Simulation summary

[LDA] Sc2HfAlN (P4/mmm): density of states within about 0.2 eV of the Fermi level = 0.467 states/eV per atom
[r²SCAN] ZrYAs (P4/nmm): density of states within about 0.2 eV of the Fermi level = 0.823 states/eV per atom, Drude plasma energy (mean over directions) = 3.425 eV, Drude plasma energy (in the basal plane) = 3.974 eV, Drude plasma energy (along c) = 1.898 eV, resistivity times mean free path, ρλ (mean over directions) = 14.91 10⁻¹⁶ Ω m², resistivity times mean free path, ρλ (in the basal plane) = 11.32 10⁻¹⁶ Ω m²
[r²SCAN] Ta3WC4 (Amm2): density of states within about 0.2 eV of the Fermi level = 0.437 states/eV per atom
[N12] In2Ga2AsBi3 (Pmm2): density of states within about 0.2 eV of the Fermi level = 0.134 states/eV per atom